First-principles data

When the reaction O-H* + Mo(PhEt)2 → O-Mo(PhEt)(PhEt·H)* (Mo(PhEt)2 = bis(ethylbenzene)molybdenum) at a full inhibitor layer of trimethoxy(propyl)silane (bound by Si(nPr)(OMe)3 + H* → SiC5H13O2* + CH4O; 2.8 per nm²), less one molecule per cell, on a-SiO2 (4.1 OH/nm²) (1.45 nm² periodic slab model) is calculated with r²SCAN+rVV10 (remark: an unconfirmed saddle; one patch of a glass that a learned potential made; the slab has a lower form), the Bader charge of the reacting O atom at the transition state is -1.45 e, the Bader charge of the reacting H atom at the transition state is 0.48 e, the Bader charge of the reacting Mo atom at the transition state is 1.25 e and the Bader charge of the reacting C atom at the transition state is -0.15 e.
When the reaction C4H9S* + H* → BuSH at a full inhibitor layer of butanethiol (bound by BuSH + OH* → C4H9S* + H2O; 3.3 per nm²) on a-HfO2 (6.7 OH/nm²) (1.19 nm² periodic slab model) is calculated with r²SCAN+rVV10 (remark: one patch of a glass that a learned potential made), the Bader charge of the reacting O atom at the transition state is -1.26 e, the Bader charge of the reacting H atom at the transition state is 0.29 e and the Bader charge of the reacting S atom at the transition state is -0.39 e.
We ran r²SCAN+rVV10 on the reaction O-H* + WF6 → O-WF5* + HF at a full inhibitor layer of bis(dimethylamino)dimethylsilane (bound by SiMe2(NMe2)2 + H* → SiC4H12N* + C2H7N; 1.8 per nm²) on amorphous Al2O3 with 7.2 OH per nm² (1.11 nm² cell) (remark: one patch of a glass that a learned potential made; the slab has a lower form) and found that its Bader charge of the reacting O atom at the transition state is -1.25 e, its Bader charge of the reacting H atom at the transition state is 0.68 e, its Bader charge of the reacting W atom at the transition state is 3.39 e and its Bader charge of the reacting F atom at the transition state is -0.70 e.